VSn2S4Se2 (C2/m), sheet, 2 layers by PBEsol+DMFT => largest lasting magnetic moment of any d shell in the paramagnetic regime 1.065 Bohr magnetons, maximum short-time (τ = 0) d-shell moment 1.929 Bohr magnetons, m*/m_band 2.015
TiNb2HfO8 (C2), neutral v_O (next to 2 Nb and 1 Ti), periodic cell with 36 atoms by PBEsol+DMFT => largest lasting magnetic moment of any d shell in the paramagnetic regime 0.934 Bohr magnetons, maximum short-time (τ = 0) d-shell moment 1.506 Bohr magnetons